Calculated properties

Formula; Space group; System; Theory; Remark; Result
MnFe₃Ni₄; #10; -1.5% (001) biaxial strain; PBEsol; -; "density of states within about 0.2 eV of the Fermi level 0.952 states/eV per atom; spin polarisation near the Fermi level 20.47 %; largest spin moment on one atom 2.449 μB; mean in-plane stress, positive in tension -7.016 GPa"
Ni₂ZnSi; #225; at the lattice parameters of Ni₂ZnGe; PBEsol; -; "density of states within about 0.2 eV of the Fermi level 0.463 states/eV per atom; mean Fermi velocity 6.612 10⁵ m/s; shear modulus (Hill average) 38.39 GPa; Young's modulus (Hill average) 106.2 GPa; elastic constant C11 174.7 GPa; elastic constant C12 140.5 GPa"
NbWTe₄; -; isolated sheet, both in-plane lattice constants changed by +1.5%; r2SCAN; -; "density of states within about 0.2 eV of the Fermi level 0.580 states/eV per atom; energy relative to the unstrained cell 4.045 meV/atom; mean in-plane stress, positive in tension 1.252 N/m"
Al₂NBr; #187; -; r²SCAN+rVV10; -; density of states within about 0.2 eV of the Fermi level 0.094 states/eV per atom
NbWS₄; -; isolated sheet; RPBE; -; density of states within about 0.2 eV of the Fermi level 0.451 states/eV per atom
NiCo₂SiGe; #187; -; PBEsol; -; density of states within about 0.2 eV of the Fermi level 0.893 states/eV per atom
1T-PtSe2; P-3m1; -1.5% biaxial strain in the (0001) plane; optB88-vdW; doubtful: it relaxed to a cell whose proportions differ from the given one's by over 8%; "density of states within about 0.2 eV of the Fermi level 0.131 states/eV per atom; energy relative to the unstrained cell 4.555 meV/atom; mean in-plane stress, positive in tension -2.287 GPa"
KGdIr₂S₆; #123; -; PBE; -; "density of states within about 0.2 eV of the Fermi level 0.861 states/eV per atom; spin polarisation near the Fermi level 2.62 %"